DFT results

compound & symmetry & system & theory & remark & result \\
\hline
zinc blende ZnPo & - & - & r2SCAN & - & enthalpy of formation -0.32 eV atom⁻¹ \\
RuTiYO6 & Pna21 & - & r2SCAN & - & atomic volume 11.4 A^3/atom \\
LaCuZnAs2 & P3m1 & (0001) surface & r2SCAN & may be polar & specific surface energy 0.64 J/m^2 \\
Y3LaBaSi3O13 & P63 & (10-12) surface plane & r2SCAN & - & specific surface energy 0.93 J/m^2 \\
Cu3La3P4 & I-43d & - & PBEsol & - & enthalpy of formation -0.91 eV atom⁻¹ \\
KB3S5 & P1 & gap: G0W0, wavelength: 589, thickness: 500 & r2SCAN+rVV10 & - & calculated Kane energy at the minimum direct band gap 0.96 eV \\
Al6O3N4 & P63/mmc & - & r2SCAN & without LO-TO splitting & highest phonon wavenumber at q = 0 (without LO–TO splitting) 823 cm-1 \\
ordered Sc0.5Ga0.5N & Pna21 & - & r2SCAN with the gap of HSE06, with independent particles & - & largest principal refractive index at 532 nm 2.43 \\